Computed values

- SrCuVF7 (space group C2): PBE+U volume 13.3 Å³ per atom
- In2GaAl2As5 (space group R3m): PET-MAD-S 1.6 (machine-learned potential) volume 25.1 Å³ per atom